First-principles data

Within HSE06+BSE, tetragonal YGe$_{2}$NbO$_{8}$ (I$\bar{4}$m2, No. 119) is found to have a binding energy of the lowest direct exciton of 0.850 eV, an energy of the lowest bright exciton of 3.966 eV and a refractive index at 589 nm with excitons of 2.219.
Within r2SCAN, tetragonal AgCuNiSnTe$_{4}$ (I$\bar{4}$, No. 82) is found to have a volume of 29 Å³ per atom.
Within PBEsol, tetragonal ordered Li$_{3}$Sb$_{0.5}$As$_{0.5}$ (P4/nmm, No. 129) (superlattice with a 2 + 2 repeat) is found to have a hole mass (harmonic mean over directions) of 0.309 m_e, a shear modulus (Hill average) of 29.77 GPa, a Young's modulus (Hill average) of 70.40 GPa, a Poisson's ratio (Hill average) of 0.182, a longitudinal speed of sound in a polycrystal of 4.945 km/s and a transverse speed of sound in a polycrystal of 3.083 km/s.
tetragonal GaAlNSb (P$\bar{4}$m2, No. 115) was studied in LDA, where its volume equals 18 Å³ per atom.
Li2BaHfO4 (I-42m) was studied in rSCAN, where its calculated band gap equals 4.6 eV.
triclinic aluminum germanide AlGe (P$\bar{1}$, No. 2) was studied in PBEsol, where its formation energy equals 0.1 eV per atom.
Within r2SCAN, YCoH6 (R-3m) is found to have a density of 4.348 g/cm³, a mean distance to the nearest neighbour of 1.611 Å, a lattice constant a of 4.292 Å, a lattice constant c of 11.05 Å and a mean distance from the Y site to its 12 nearest neighbours of 2.372 Å.
tetragonal CaRu$_{2}$GeAs (I4mm, No. 107) (-0.5% isotropic strain within the (100) plane) was studied in r²SCAN+SOC, where its density of states within about 0.2 eV of the Fermi level equals 0.510 states/eV per atom, its energy relative to the unstrained cell equals 0.577 meV/atom and its mean in-plane stress, positive in tension equals -1.048 GPa.
Al4PAs3 (Amm2) (at 2 GPa) was studied in HSE06, where its calculated band gap equals 1.9 eV.
Within PBEsol, tetragonal Mo-Ru-Al compound Mo$_{4}$Ru$_{3}$Al (P4/mmm, No. 123) is found to have an elastic constant C33 of 340.3 GPa, an elastic constant C44 of 160.2 GPa, a Poisson's ratio (Hill average) of 0.291, a longitudinal speed of sound in a polycrystal of 6.420 km/s, a transverse speed of sound in a polycrystal of 3.482 km/s and an elastic Debye temperature of 474.6 K.
L12 VNi3 (Pm-3m) was studied in HSE06, where its formation energy equals -0.1 eV per atom.
tetragonal HfGeSe$_{4}$ (I4$_{1}$/a, No. 88) was studied in HISS (remark: doubtful), where its calculated band gap equals 0.3 eV.